Calculations on tricarbonyl(trimethylenemethane)ruthenium adsorbed on a full inhibitor layer of butanethiol (bound by BuSH → C4H9S* + ½ H2; 5.7 per nm²), less one molecule per cell, on clean Ru(0001) (slab cell with a surface area of 1.57 nm²) with r²SCAN+rVV10 (remark: not checked against measurements; the adsorbed precursor has a lower state, perhaps behind a barrier) yield an adsorption energy of the intact molecule, negative when bound of -0.52 eV. With optB88-vdW//r²SCAN+rVV10, we obtain for HfCl4 adsorbed on a full inhibitor layer of (dimethylamino)trimethylsilane (bound by SiMe3(NMe2) + H* → SiC3H9* + C2H7N; 2.8 per nm²), less one molecule per cell, on amorphous SiO2 with 4.1 OH per nm² (1.45 nm² cell) (remark: not checked against measurements; one patch of a glass that a learned potential made; the slab has a lower form) an adsorption energy of the intact molecule, negative when bound of -0.95 eV. With HSE06-D3(BJ)//r²SCAN+rVV10, we obtain for H2 adsorbed on a full inhibitor layer of CF3COOH (bound by CF3COOH + NH2* → C2O2F3* + NH3; 3.4 per nm²) on amorphous Si$_{3}$N$_{4}$ with 4.3 NH$_{2}$ and 4.3 NH per 100 Å² of surface (slab cell with a surface area of 1.16 nm²) (remark: r2SCAN+rVV10 missed its lab check on layers' densities and losses; one patch of a glass that a learned potential made; the slab has a lower form) an adsorption energy of the intact molecule, negative when bound of -0.12 eV. Calculations on 1-hexene adsorbed on clean W(110) (slab cell with a surface area of 1.13 nm²) with RPBE//r²SCAN+rVV10 (remark: not checked against measurements) yield an adsorption energy of the intact molecule, negative when bound of -0.64 eV. With HSE06-D3(BJ)//r²SCAN+rVV10, we obtain for bis(cyclopentadienyl)dihydridomolybdenum adsorbed on a full inhibitor layer of acetic acid (bound by AcOH + OH* → C2H3O2* + H2O; 5.4 per nm²) on amorphous Al$_{2}$O$_{3}$ surface with an OH density of 7.2 nm⁻² (slab cell with a surface area of 1.11 nm²) (remark: not checked against measurements; one patch of a glass that a learned potential made; the reference layer relaxed to a lower form; the slab has a lower form) an adsorption energy of the intact molecule, negative when bound of -0.65 eV. Calculations on bis(cyclopentadienyl)ruthenium adsorbed on a full inhibitor layer of trimethoxy(propyl)silane (bound by Si(nPr)(OMe)3 → SiC5H13O2* + CH3O*; 1.7 per nm²), less one molecule per cell, on clean TiN (100) facet (slab cell with a surface area of 1.78 nm²) with r²SCAN+rVV10 (remark: not checked against measurements) yield an adsorption energy of the intact molecule, negative when bound of -0.94 eV. With optB88-vdW//r²SCAN+rVV10, we obtain for pyrrole adsorbed on clean Cu(111) (slab cell with a surface area of 0.88 nm²) (remark: not checked against measurements) an adsorption energy of the intact molecule, negative when bound of -0.70 eV. With HSE06-D3(BJ)//r²SCAN+rVV10, we obtain for butylphosphonic acid adsorbed on amorphous MoO$_{3}$ with an OH density of 4.1 nm⁻², as a model of native Mo oxide (slab cell with a surface area of 1.46 nm²) (remark: not checked against measurements; one patch of a glass that a learned potential made) an adsorption energy of the intact molecule, negative when bound of -1.70 eV.